DFT results

Crystal & Space group & Case & Method & Remark & Result \\
\hline
2H-niobium(IV) sulfide & - & Sc_Nb, doped with 25% scandium & LDA & - & electronic density of states near the Fermi level (within about 0.4 eV) 0.691 states/eV per atom \\
awaruite (Ni₃Fe) & - & Ta_Ni, 1 in every 24 substituted & PBEsol & - & energy of substitution 0.07 eV \\
BiSO₃F (010) & P2₁/m, No. 11 & film 14.2 angstroms in thickness & HSE06 & doubtful: it includes the strain energy of another functional's geometry & surface energy σ 0.24 J m-2 \\
CrSnO₂ & P6₃/mmc, No. 194 & Al_Cr, 1 in every 8 substituted & PBEsol & - & energy of substitution -2.55 eV \\
RuCoNiAl & I-4m2 & - & PBEsol & without LO-TO splitting & highest phonon wavenumber at q = 0 (without LO–TO splitting) 357 cm^-1 \\
CaLaRh₄In₂ & P6̄m2, No. 187 & La_In[0], 32 atoms/cell & r2SCAN & - & average nearest-neighbor outward relaxation at the defect site 0.027 Å; largest displacement of a host atom 0.348 Å \\
VNiGe (100) & P2₁/m, No. 11 & film 10.9 angstroms in thickness & r2SCAN & - & electronic density of states near the Fermi level (within about 0.2 eV) 0.717 states/eV per atom \\
Sb₂SSeTe & C2/m, No. 12 & sheet, N = 2 layers & HSE06+D3(BJ) & - & calculated bandgap energy 0.57 eV \\